First-principles data

Task: estimate the AM05 result for a neutral Ge-on-Nb antisite in NbGe2 (P6422) (27-atom cell, Ge-rich) (remark: doubtful: it includes the strain energy of another functional's geometry).
Answer: defect formation enthalpy ΔHf 2.22 eV

Q: What does MACE-MPA-0 (machine-learned potential) give for neutral Pt on the P site in Sc6PtP2Se3 (P-1, No. 2) (36-atom supercell, elemental reference states)?
A: The defect formation enthalpy ΔHf is 1.39 eV.